First-principles data

rhombohedral ZnAlAsTe in #160 by r2SCAN => ρ 4.80 g/cm3, E_compound − E_competing phases 51 meV atom⁻¹, cohesive energy Ec 3.10 eV per atom
wurtzite CdS by vdW-DF3-opt2 => ρ 4.75 g/cm3, E_compound − E_competing phases -339 meV atom⁻¹ [experiment: density 4.9 g/cm³]
Sc2Cr3Si4 in Pnma by PBEsol => ρ 4.83 g/cm3, DOS(EF) 0.40 per eV per atom
cubic Rb2BeTiO4 in #216 by r2SCAN => ρ 3.89 g/cm3, E_compound − E_competing phases 48 meV atom⁻¹, cohesive energy Ec 5.33 eV per atom
hexagonal TcOsB2 in #187 by r2SCAN => ρ 12.44 g/cm3, E_compound − E_competing phases 46 meV atom⁻¹, cohesive energy Ec 7.00 eV per atom, DOS(EF) 0.39 per eV per atom
orthorhombic TaI2Br3 in #59 by rev-vdW-DF2 => ρ 4.64 g/cm3, E_compound − E_competing phases 64 meV atom⁻¹
orthorhombic TlCuThTe2Se in #63 by r2SCAN+rVV10 => ρ 7.77 g/cm3, cohesive energy Ec 4.41 eV per atom
cubic Ag6In2H in #225 by r2SCAN => ρ 9.69 g/cm3, cohesive energy Ec 2.65 eV per atom, DOS(EF) 0.266 per eV per atom
rock-salt AgCl in Fm-3m by vdW-DF-cx => ρ 5.78 g/cm3, E_compound − E_competing phases -22 meV atom⁻¹ [experiment: density 5.56 g/cm³ (cerargyrite, given as specific gravity)]
hexagonal Na5Pb3Sb in #193 by r2SCAN => ρ 5.60 g/cm3, E_compound − E_competing phases 252 meV atom⁻¹, cohesive energy Ec 1.95 eV per atom, DOS(EF) 0.52 per eV per atom
pseudo-orthorhombic CaAl2Si2O8 by r2SCAN => ρ 2.69 g/cm3, E_compound − E_competing phases 3 meV atom⁻¹, cohesive energy Ec 6.42 eV per atom [experiment: density 2.7 g/cm³ (svyatoslavite, monoclinic)]
tetragonal NbB2 in #141 by PBEsol => ρ 6.98 g/cm3, DOS(EF) 0.34 per eV per atom [experiment: NbB2 (hexagonal, P6/mmm): density 6.97 g/cm³]
tetragonal RhCuBe2 in #123 by r2SCAN => ρ 7.61 g/cm3, E_compound − E_competing phases -3 meV atom⁻¹, cohesive energy Ec 4.69 eV per atom, DOS(EF) 0.28 per eV per atom
monoclinic InSnF3 in #12 by r2SCAN => ρ 4.61 g/cm3, cohesive energy Ec 3.83 eV per atom
hexagonal SrPtBi in #187 by r2SCAN+rVV10 => ρ 9.89 g/cm3, E_compound − E_competing phases 42 meV atom⁻¹, cohesive energy Ec 4.36 eV per atom, DOS(EF) 0.44 per eV per atom
monoclinic Li2HgSe2 in #12 by r2SCAN+rVV10 => ρ 5.58 g/cm3, E_compound − E_competing phases 39 meV atom⁻¹, cohesive energy Ec 2.79 eV per atom
tetragonal Ti2Cu2Ga in #127 by r2SCAN => ρ 6.72 g/cm3, cohesive energy Ec 4.21 eV per atom, DOS(EF) 0.439 per eV per atom
trigonal AgZnAl in #164 by r2SCAN => ρ 7.02 g/cm3, E_compound − E_competing phases 41 meV atom⁻¹, cohesive energy Ec 2.64 eV per atom, DOS(EF) 0.26 per eV per atom
orthorhombic BiIBrCl in #62 by r2SCAN+D3 => ρ 5.09 g/cm3
tetragonal Y2MgHfSb2 in #115 by r2SCAN => ρ 6.92 g/cm3, E_compound − E_competing phases 155 meV atom⁻¹, cohesive energy Ec 4.35 eV per atom, DOS(EF) 0.53 per eV per atom
petedunnite (CaZnSi2O6) in #15 by r2SCAN => ρ 3.85 g/cm3, E_compound − E_competing phases 10 meV atom⁻¹, cohesive energy Ec 5.87 eV per atom
rhombohedral SrSn4As5 in #166 by r2SCAN => ρ 6.24 g/cm3, cohesive energy Ec 3.22 eV per atom, DOS(EF) 0.26 per eV per atom
Y2AgCd in P4/mmm by r2SCAN => ρ 6.62 g/cm3, E_compound − E_competing phases 5 meV atom⁻¹, cohesive energy Ec 3.40 eV per atom, DOS(EF) 0.73 per eV per atom
Na3CaW4O7N5 in P1 by r2SCAN => ρ 7.23 g/cm3, E_compound − E_competing phases 39 meV atom⁻¹, cohesive energy Ec 5.74 eV per atom